{"formula": "reaction MoO2(acac)2(g) + 1/2 CH3OH(g) → Mo(s) + 4 CH3CHO(g) + 5/2 CO(g)", "case": "acac: acetylacetonate", "xc": "optB88-vdW//rev-vdW-DF2", "remark": "this method missed its lab check, putting depositions too far uphill", "ΔE_elec of reaction [eV]": 6.32, "free energy change of the reaction at 200 °C, 1 bar of each gas [eV]": 1.84, "free energy change of the reaction at 300 °C, 1 bar of each gas [eV]": 1.01, "free energy change of the reaction at 400 °C, 1 bar of each gas [eV]": 0.18}
{"formula": "reaction Ru(EtCp)(dmpd)(g) + 28 O3(g) → Ru(s) + 14 CO2(g) + 10 H2(g) + 28 O2(g)", "case": "dmpd: 2,4-dimethylpentadienyl", "xc": "RPBE//rev-vdW-DF2", "remark": "this method missed its lab check, putting depositions too far uphill", "ΔE_elec of reaction [eV]": -95.42, "free energy change of the reaction at 200 °C, 1 bar of each gas [eV]": -111.61, "free energy change of the reaction at 300 °C, 1 bar of each gas [eV]": -114.71, "free energy change of the reaction at 400 °C, 1 bar of each gas [eV]": -117.78}